DFT results

According to DFT-r2SCAN, NaZnAs in P63/mmc has a formation energy per atom of -0.54 eV atom⁻¹.